Task: estimate the r²SCAN on r²SCAN+rVV10 geometries result for a freestanding Hf₀.₅Zr₀.₅O₂ membrane with (1̄11) faces and 3 cation layers, derived from the monoclinic P21/c polymorph (Hf and Zr ordered in alternating planes, 4 × (O → 2 F) per face per 44 Å² surface cell) (remark: not checked against measurements).
Answer: absolute vacuum-level difference between the two surfaces 0.04 eV

Task: estimate the r²SCAN+rVV10 result for a free-standing brookite TiO₂(111) slab with 4 cation layers (orientation given for a 9.2 × 5.4 × 5.1 Å bulk cell, each surface carrying 4 adsorbed HF per 74 Å²) (remark: not checked against measurements; sensitive to the arrangement of H).
Answer: absolute vacuum-level difference between the two surfaces 0.01 eV and IP − IP_bare (each from the bulk valence band edge and averaged over both faces) 0.52 eV

Task: estimate the r²SCAN+rVV10 result for a P42/mnm bct AlN (100) film, free-standing, 6 cation layers (indexed using lattice parameters 5.3, 5.3 and 3.1 Å, 2×1 simulation cell, 2 H₂O per 33 Å² added to each of the two surfaces) (remark: not checked against measurements; sensitive to the arrangement of H).
Answer: absolute vacuum-level difference between the two surfaces 0.00 eV and IP − IP_bare (each from the bulk valence band edge and averaged over both faces) 0.38 eV

Task: estimate the LDA on r²SCAN+rVV10 geometries result for a free-standing (010) slab of polar orthorhombic (Pca21) ZrO₂ with 6 cation layers (bulk P along [001], HF surface density of 2 per 27 Å² on each of the two faces) (remark: not checked against measurements; sensitive to the arrangement of H).
Answer: absolute vacuum-level difference between the two surfaces 0.00 eV